Simulation summary

Compound & Space group & Case & Theory & Remark & Result \\
\hline
the Cu adatom on Al/Cu-terminated C2/m CuAl(20-1) & - & top atoms shifted to the lowest form found in the cut's own cell, cell with β = 125° & r2SCAN + transition-state theory with r2SCAN vibrations & this method missed its lab check on pure metals' adatoms; this form of the face wouldn't be stable in equilibrium & log10 of the defect diffusion coefficient in cm²/s at 300 °C perpendicular to [0-10] -12.5; log₁₀ δD (surface mass transport, cm³/s, 100 °C, across [0-10], stoichiometric) -36.0; log₁₀ δD (surface mass transport, cm³/s, 300 °C, across [0-10], stoichiometric) -26.3; log₁₀ δD (surface mass transport, cm³/s, 400 °C, across [0-10], stoichiometric) -23.6 \\
orthorhombic TiSi$_2$ & Cmcm & Si interstitial & RPBE + transition-state theory with r2SCAN vibrations & the same calculation in r2SCAN missed its lab check on diffusion in compounds & log10 of the defect diffusion coefficient along the c axis in cm²/s at 300 °C -9.6 \\
tantalum monovacancy on the mixed silicon–tantalum termination of CuAl$_2$-type Ta$_2$Si(110) & - & ideal cut, lowest-energy termination & PBEsol + transition-state theory with r2SCAN vibrations & the same calculation in r2SCAN missed its lab check on pure metals' adatoms; a lower path may exist; this ideal face wouldn't be stable in equilibrium & log10 of the defect diffusion coefficient in cm²/s at 300 °C perpendicular to [001] -44.8; log₁₀ δD (surface mass transport, cm³/s, 100 °C, across [001], stoichiometric) -79.4; log₁₀ δD (surface mass transport, cm³/s, 300 °C, across [001], stoichiometric) -54.8; log₁₀ δD (surface mass transport, cm³/s, 400 °C, across [001], stoichiometric) -48.0 \\
the Au adatom on Al/Au-terminated fluorite AuAl2(110) & - & ideal cut & PBEsol + transition-state theory with r2SCAN vibrations & the same calculation in r2SCAN missed its lab check on pure metals' adatoms; may depend on the cell's size; this ideal face wouldn't be stable in equilibrium & base-10 logarithm of the defect diffusion coefficient (cm²/s) parallel to [-110] at 300 °C -11.3 \\
ZrAl & Cmcm & Zr vacancy & r2SCAN + transition-state theory with r2SCAN vibrations & this method missed its lab check on diffusion in compounds; its lowest form is Al vacancy plus Al on Zr's site; uses lower magnetic states in which it wasn't relaxed & log10 D$_d$ ∥ b (defect diffusivity in cm²/s, T = 300 °C) -22.2 \\
surface vacancy V_Al on L1_2-structured Al$_3$Zr(100) with a mixed Al–Zr top layer & - & ideal cut, lowest-energy termination & r2SCAN + transition-state theory with r2SCAN vibrations & this method missed its lab check on pure metals' adatoms; may include the magnetism of the slab's underside; uses lower magnetic states in which it wasn't relaxed & log10 D$_{defect}$ (cm²/s) at 300 °C -24.5; log10 of the surface-layer thickness–diffusivity product for mass transport (δD, cm^3 s^-1), 100 °C, at exact stoichiometry -66.7; log10 of the surface-layer thickness–diffusivity product for mass transport (δD, cm^3 s^-1), 300 °C, at exact stoichiometry -46.5; log10 of the surface-layer thickness–diffusivity product for mass transport (δD, cm^3 s^-1), 400 °C, at exact stoichiometry -40.9 \\
tetragonal Al$_3$Ta & I4/mmm & Al vacancy, D022 structure & r2SCAN + transition-state theory with r2SCAN vibrations & this method missed its lab check on diffusion in compounds & lg D of the defect itself, ⊥ c, 300 °C, D in cm² s⁻¹ -11.8 \\
Si adatom on the Ni/Si-terminated (010) surface of MnP-type NiSi & - & ideal cut & r2SCAN + transition-state theory with r2SCAN vibrations & this method missed its lab check on pure metals' adatoms; its lowest form is Si on Ni's site plus Ni adatom; this ideal face wouldn't be stable in equilibrium & log10 of the defect diffusion coefficient in cm²/s at 300 °C perpendicular to [100] -10.2 \\
Pd adatom on a Fe$_2$P-type Pd$_2$Si(11-21) surface terminated by both Pd and Si atoms & - & top atoms shifted to the lowest form found in the cut's own cell & r2SCAN + transition-state theory with r2SCAN vibrations & this method missed its lab check on pure metals' adatoms; the vibrations may not be converged with the k-points; the crystal distorts easily, so it may depend on the cell; may be far off, as the crystal is nearly unstable; the path runs obliquely to this direction & log10 of the defect diffusion coefficient in cm²/s at 300 °C perpendicular to [11-2] -7.7; log₁₀ δD (surface mass transport, cm³/s, 100 °C, across [11-2], stoichiometric) -29.9; log₁₀ δD (surface mass transport, cm³/s, 300 °C, across [11-2], stoichiometric) -22.5; log₁₀ δD (surface mass transport, cm³/s, 400 °C, across [11-2], stoichiometric) -20.4 \\
OsAl & Pm-3m & Al on Os's site paired with one Os vacancy & r2SCAN + transition-state theory with r2SCAN vibrations & this method missed its lab check on diffusion in compounds; uses lower magnetic states in which it wasn't relaxed & log10(D$_{defect}$ / cm² s⁻¹) at 300 °C -27.5 \\
the Al vacancy on Al-terminated CsCl-type RuAl(111) & - & ideal cut, lowest-energy termination & PBEsol + transition-state theory with r2SCAN vibrations & the same calculation in r2SCAN missed its lab check on pure metals' adatoms; this ideal face wouldn't be stable in equilibrium; uses lower magnetic states in which it wasn't relaxed & log10 D$_{defect}$ (cm²/s) at 300 °C -12.4; log10 of the surface-layer thickness–diffusivity product for mass transport (δD, cm^3 s^-1), 100 °C, at exact stoichiometry -35.0; log10 of the surface-layer thickness–diffusivity product for mass transport (δD, cm^3 s^-1), 300 °C, at exact stoichiometry -26.7; log10 of the surface-layer thickness–diffusivity product for mass transport (δD, cm^3 s^-1), 400 °C, at exact stoichiometry -24.4 \\
Al3Ir & P63/mmc & Al vacancy & r2SCAN + transition-state theory with r2SCAN vibrations & this method missed its lab check on diffusion in compounds; the crystal distorts easily, so it may depend on the cell & log10 of the defect diffusion coefficient along the c axis in cm²/s at 300 °C -9.7 \\
cubic CoSi$_2$ & Fm-3m & cobalt–silicon divacancy & PBEsol + transition-state theory with r2SCAN vibrations & the same calculation in r2SCAN missed its lab check on diffusion in compounds; the vibrations may not be converged with the k-points; the vibrations' electronic state is unsure & log10(D$_{defect}$ / cm² s⁻¹) at 300 °C -11.2 \\
Al4Ca & I4/mmm & interstitial Al & r2SCAN + transition-state theory with r2SCAN vibrations & this method missed its lab check on diffusion in compounds & log10 of the defect diffusion coefficient along the c axis in cm²/s at 300 °C -7.8 \\
orthorhombic Cu$_3$Al & Pmmn & copper–aluminum divacancy, with the a axis shorter than b & r2SCAN + transition-state theory with r2SCAN vibrations & this method missed its lab check on diffusion in compounds; its lowest form is 2 × Cu vacancy plus Cu on Al's site; a lower path may exist & log10 of the defect diffusion coefficient along the c axis in cm²/s at 300 °C -11.2 \\
tetragonal Pt$_2$Si & I4/mmm & Si_Pt–V_Pt defect complex & r2SCAN + transition-state theory with r2SCAN vibrations & this method missed its lab check on diffusion in compounds; a lower path may exist & log10 of the defect diffusion coefficient along the c axis in cm²/s at 300 °C -12.4 \\
Ni5Al3 & Cmmm & Ni on Al's site paired with one Al vacancy, with the a axis shorter than b & r2SCAN + transition-state theory with r2SCAN vibrations & this method missed its lab check on diffusion in compounds; a lower form of the defect may exist & log10 of the defect diffusion coefficient along the c axis in cm²/s at 300 °C -15.6 \\
orthorhombic ZrSi$_2$ & Cmcm & Zr vacancy & RPBE + transition-state theory with r2SCAN vibrations & the same calculation in r2SCAN missed its lab check on diffusion in compounds; a lower path may exist & log10 of the defect diffusion coefficient along the a axis in cm²/s at 300 °C -41.3 \\